Calculations on trigonal Pt₂CoO₆ (space group #162) with r2SCAN+U yield a reflectance at 450 nm of 27 %, a reflectance at 550 nm of 19 %, a reflectance at 633 nm of 19 % and a reflectance at 650 nm of 19 %.
With r²SCAN, we obtain for Sr2La2MgTi3O12 (space group P1) an elastic stiffness C24 of 0.2 GPa, an elastic stiffness C25 of 2.1 GPa, an elastic stiffness C26 of -4.7 GPa, an elastic stiffness C34 of 0.6 GPa, an elastic stiffness C35 of 0.1 GPa and an elastic stiffness C36 of -11.0 GPa.
Calculations on monoclinic LaPb₂NaBr₈ (space group #10) with r2SCAN+rVV10 yield an electron effective mass along b of 1.2 mₑ, an effective electron mass at 3° to the c direction of 3.4 mₑ and a CB effective mass me* at 3° from the a* direction of 12 mₑ.
Calculations on rhombohedral LaCaTeSe (space group #160) with r2SCAN+rVV10 yield a number of 5d electrons per lanthanum atom in filled states of 2.2, a number of 4f electrons per lanthanum atom in filled states of 0.2, a La 4f-band center vs. EF (occupied states) of -2.62 eV, a number of 5s electrons per tellurium atom in filled states of 1.7, a Te 5s-band center vs. EF (occupied states) of -12.12 eV and a number of 5p electrons per tellurium atom in filled states of 4.8.
With r²SCAN, we obtain for orthorhombic AlIr₆Cr₅ (space group #71) a mean Cr Bader volume of 9.4 Å^3, a mean Ir Bader volume of 18.7 Å^3 and a mean Al Bader volume of 4.2 Å^3.
Calculations on orthorhombic RuURbO₆ (space group #74) with r²SCAN yield an electron density-of-states effective mass of 5.5 mₑ, a 300 K effective density of conduction-band states NC of 3.3e+20 per cm³, a separation between the lowest conduction band and the next one of the same spin of 0.09 eV, a hole effective mass mp* of 1.6 mₑ, a mh* (DOS) of 4.2 mₑ and an effective DOS Nv (T = 300 K) of 2.2e+20 per cm³.
Calculations on triclinic C₁₄H₁₁N₂O₁₁Tb (space group #2) with r2SCAN+rVV10 yield a B0 of 29 GPa.
Calculations on Ce3AmV4O16 (space group P-4m2) with r2SCAN+U yield a ΔHf of -3.14 eV atom⁻¹.
With r²SCAN, we obtain for hexagonal Ga₄MgYb (space group #187) a number of 5d electrons per ytterbium atom in filled states of 2.2, an Yb 5d-band center vs. EF (occupied states) of -3.98 eV, a number of 4f electrons per ytterbium atom in filled states of 13.7, an Yb 4f-band center vs. EF (occupied states) of -0.51 eV, a number of 4s electrons per gallium atom in filled states of 1.0 and a Ga 4s-band center vs. EF (occupied states) of -7.12 eV.
With r²SCAN, we obtain for rhombohedral CrKSe₂ (space group #166) a site-resolved magnetic moment (Cr) of 3.01 Bohr magnetons and a site-resolved magnetic moment (Se) of -0.11 Bohr magnetons.
Calculations on Cs4Hg3Br10 (space group I4/mmm) with HSE yield a calculated E_gap of 0.14 eV.
With r2SCAN+rVV10, we obtain for monoclinic PuNp₂K₃Se₆ (space group #12) a nearest-neighbour bond length d(Pu–Se) of 2.94 Å, a nearest-neighbour bond length d(Np–Se) of 2.95 Å and a nearest-neighbour bond length d(K–Se) of 3.29 Å.
With r2SCAN+U, we obtain for orthorhombic CoCaSrF₇ (space group #62) a Pugh ratio (K/G) of 2.53, a longitudinal speed of sound of 5.28 km/s, a transverse wave speed cT of 2.69 km/s, an average acoustic velocity of 3.01 km/s, a TD of 370 K and a minimum phonon thermal conductivity of 1.0 W/(m·K).
With r²SCAN, we obtain for hexagonal PtRhZr (space group #194) an interband ε2 averaged over 800–2500 nm of 28.
Calculations on rhombohedral RuIn₃Na₃O₈ (space group #166) with r²SCAN yield a formation energy relative to the convex hull of 34 meV per atom, an E_coh of 4.34 eV atom⁻¹ and a density ρ of 5.51 g/cm3.
With r²SCAN, we obtain for WNi2Si3 (space group Pmc21) an Im ε_inter at ħω = 0.5 eV of 18, an Im ε_inter at ħω = 0.75 eV of 13, an Im ε_inter at ħω = 1 eV of 14, an Im ε_inter at ħω = 1.25 eV of 20, an Im ε_inter at ħω = 1.5 eV of 23 and an Im ε_inter at ħω = 2 eV of 17.